Simulation summary

Mn<sub>2</sub>B (dimanganese boride) (I4/mcm) / DFT (PBEsol) / D(E) averaged from about 0.2 eV below to about 0.2 eV above E<sub>F</sub>: 0.793 states/eV per atom
Pb<sub>5</sub>GeO<sub>8</sub> (P-1) / HSE06 hybrid DFT / calculated band-gap energy: 3.3 eV